First-principles data

Task: estimate the Stillinger-Weber (force field) result for ordered CdS0.5Te0.25Se0.25 (space group I-42m, No. 121).
Answer: G_VRH 31.54 GPa, aggregate Young's modulus Y (VRH) 79.20 GPa, highest Γ-point phonon frequency of the simulation cell 364.5 cm⁻¹, Cd2SSe–Cd2STe mixing energy (P-4m2 endmembers as reference) 3.841 meV/atom, Voigt-Reuss-Hill Poisson ratio ν_VRH 0.256 and longitudinal acoustic velocity (polycrystalline average) 4.216 km s⁻¹

Q: What does PBEsol give for Mg3As2P4 (space group P-43m, No. 215)?
A: The E_f is -0.09 eV/atom.

Q: What does r²SCAN+rVV10 give for a two-dimensional crystal of H2NiO2 (space group P-3m1, No. 164) (4-layer stack)?
A: The ionisation energy is 2.83 eV.

Task: estimate the PBE result for AgCu5Sn2 (space group Pmm2, No. 25).
Answer: lattice parameter a 4.377 Å, unit-cell edge length b 5.844 Å and lattice parameter c 4.850 Å

Task: estimate the HSE06@PBE result for a sheet of WMo3S8 (space group Pm) (2 layers).
Answer: calculated Eg (direct) 2.073 eV

Task: estimate the SevenNet-l3i5 (machine-learned potential) result for a neutral vacancy on the N sublattice (V_N) in sinoite (disilicon dinitride oxide) (30-atom cell, chemical potentials of the pure elements).
Answer: E_form 4.63 eV

Q: What does PBEsol give for the Ga3AsP2(100) surface (space group Cmc2_1, No. 36) (11.6 Å thick film)?
A: The electron affinity χ is 3.96 eV.

Task: estimate the r²SCAN+rVV10 result for the FeSi-type RuGe(001) surface (4.8 Å thick film) (remark: doubtful: it includes the strain energy of another functional's geometry).
Answer: surface energy 1.63 J/m^2

Q: What does r²SCAN+rVV10 give for the MgZn2S3(11-20) surface (space group R3m, No. 160) (3.8 Å thick film)?
A: The ionisation energy is 6.69 eV.

Task: estimate the PBE+D3(BJ) result for a two-dimensional crystal of ZrMoS4 (space group Cm, No. 8) (1-layer slab).
Answer: calculated VBM–CBM gap 0.00 eV

Task: estimate the r²SCAN+rVV10 result for a two-dimensional crystal of GeSb2Se4 (space group R3m, No. 160) (1-layer slab) (remark: doubtful).
Answer: electron affinity χ 4.71 eV

Q: What does r²SCAN+D3(BJ) give for a substitutional P impurity at the Se site (P_Se) (next to 3 Ti) in TiMoS2Se2 (space group P3m1, No. 156) (1/8 substitution)?
A: The near-Fermi-level density of states (DOS, window half-width ≈ 0.4 eV) is 0.197 states/eV per atom.

Q: What does LAK give for Cs4Au7Sn2 (space group R-3m, No. 166) (remark: doubtful: it includes the strain energy of another functional's geometry)?
A: The E_f is -0.49 eV/atom.

Q: What does PBEsol give for a (11-20)-cut slab of ZrWC2 (≈9-Å-thick layer with the outermost W substituted by V, indices in the ordered crystal's lattice basis)?
A: The E_vac − EF is 3.51 eV.

Q: What does WC give for SiGe3N4O2 (space group P1) (remark: doubtful)?
A: The directional harmonic mean hole mass ⟨1/mh*⟩⁻¹ is 2.564 mₑ.

Q: What does optB88-vdW give for ordered GeS0.25Te0.75 (space group Pm, No. 6)?
A: The calculated largest spacing between adjacent energy levels near the Fermi level is 0.475 eV and the calculated HOMO-LUMO energy gap ΔEHL is 0.475 eV.

Q: What does PBE give for the beta-tin(110) surface (10.5 Å thick film)?
A: The E_vac − EF is 4.19 eV.
Experiment gives Sn (I41/amd) a work function of 4.39 eV (approximate, photoelectric threshold).

Q: What does PBE+D4 give for the B8 magnesium telluride(10-10) surface (10.9 Å thick film)?
A: The ionisation energy is 5.61 eV.

Task: estimate the PBE result for the InGaNAs(11-20) surface (space group R3m, No. 160) (7.4 Å thick film).
Answer: ionisation energy 4.99 eV

Q: What does PBE give for the ordered In0.5Ga0.5P0.5As0.5(010) surface (space group Cm, No. 8) (6.2 Å thick film)?
A: The ionisation energy is 5.34 eV.

Task: estimate the PBE+D3(BJ) result for ordered Cd0.25Hg0.75Br2 (space group Pmm2, No. 25).
Answer: E_f -0.72 eV/atom

Task: estimate the r2SCAN result for NaAlSi (space group P4/nmm).
Answer: near-Fermi-level density of states (DOS, window half-width ≈ 0.2 eV) 0.094 states/eV per atom

Q: What does PBEsol give for NbSiC2 (space group R3m)?
A: The near-Fermi-level density of states (DOS, window half-width ≈ 0.2 eV) is 0.467 states/eV per atom and the average Fermi velocity is 3.322 10⁵ m/s.

Task: estimate the PBE result for the RuFe2Ni(110) surface (space group P4/mmm, No. 123) (6.3 Å thick film).
Answer: magnetic moment 1.84 μB per atom